Calculated properties

RuCa4N4 in P-1, triclinic was studied in DFT (r2SCAN), where its average QTAIM charge of Ca equals 1.40 e, its average QTAIM charge of Ru equals 0.88 e and its average QTAIM charge of N equals -1.62 e.

Within DFT (r2SCAN), GaZn3Ba2 in Fmmm, orthorhombic is found to have an average QTAIM charge of Ba of 1.19 e, an average QTAIM charge of Zn of -0.51 e and an average QTAIM charge of Ga of -0.85 e.

V6Ca10O25 in P-3, trigonal was studied in DFT (r2SCAN), where its average QTAIM charge of Ca equals 1.63 e, its average QTAIM charge of V equals 2.23 e and its average QTAIM charge of O equals -1.19 e.

Within r2SCAN+rVV10, C17H14AgClN2O5 in P21/m, monoclinic is found to have an average QTAIM charge of Ag of 0.62 e, an average QTAIM charge of C of 0.16 e, an average QTAIM charge of O of -1.08 e, an average QTAIM charge of N of -1.30 e, an average QTAIM charge of H of 0.10 e and an average QTAIM charge of Cl of 3.28 e.

AgPd2Mn in P4/mmm, tetragonal was studied in DFT (r2SCAN), where its average QTAIM charge of Mn equals 0.86 e, its average QTAIM charge of Pd equals -0.47 e and its average QTAIM charge of Ag equals 0.08 e.

Within DFT (r2SCAN), La3Co in Pnma is found to have an average QTAIM charge of La of 0.55 e and an average QTAIM charge of Co of -1.65 e.

Within DFT (r2SCAN), lanthanum tungsten nitride (LaWN3) in Pmc21, orthorhombic is found to have an average QTAIM charge of La of 2.01 e, an average QTAIM charge of W of 2.59 e and an average QTAIM charge of N of -1.53 e.

In5PtPdBa in Imm2, orthorhombic was studied in DFT (r2SCAN), where its average QTAIM charge of Ba equals 1.29 e, its average QTAIM charge of Pd equals -0.97 e, its average QTAIM charge of Pt equals -1.37 e and its average QTAIM charge of In equals 0.21 e.

Na2MgThTe4 in P2/m was studied in r2SCAN+rVV10, where its average QTAIM charge of Na equals 0.85 e, its average QTAIM charge of Mg equals 1.65 e, its average QTAIM charge of Th equals 2.07 e and its average QTAIM charge of Te equals -1.36 e.

2H-YCuO2 in P63/mmc was studied in DFT (r2SCAN), where its average QTAIM charge of Y equals 2.23 e, its average QTAIM charge of Cu equals 0.54 e and its average QTAIM charge of O equals -1.39 e.

Hf4C2BiTe in P-6m2, hexagonal was studied in DFT (r2SCAN), where its average QTAIM charge of Hf equals 1.69 e, its average QTAIM charge of C equals -2.30 e, its average QTAIM charge of Bi equals -1.00 e and its average QTAIM charge of Te equals -1.17 e.

Within DFT (r2SCAN), MoW2 in I4/mmm, tetragonal is found to have an average QTAIM charge of W of -0.05 e and an average QTAIM charge of Mo of 0.09 e.

Within r2SCAN+rVV10, PbH4S3O12 in P-1, triclinic is found to have an average QTAIM charge of Pb of 1.65 e, an average QTAIM charge of H of 0.68 e, an average QTAIM charge of S of 4.06 e and an average QTAIM charge of O of -1.38 e.

Within DFT (r2SCAN), Zr2CoPdCu in P21/m is found to have an average QTAIM charge of Zr of 1.52 e, an average QTAIM charge of Co of -1.09 e, an average QTAIM charge of Pd of -1.51 e and an average QTAIM charge of Cu of -0.44 e.

Within r2SCAN+rVV10, NiTaCs2Se4 in C2/c, monoclinic is found to have an average QTAIM charge of Cs of 0.81 e, an average QTAIM charge of Ni of 0.38 e, an average QTAIM charge of Ta of 1.72 e and an average QTAIM charge of Se of -0.93 e.

Ga10AuLa2 in I4/mmm, tetragonal was studied in DFT (r2SCAN), where its average QTAIM charge of La equals 1.50 e, its average QTAIM charge of Au equals -1.14 e and its average QTAIM charge of Ga equals -0.19 e.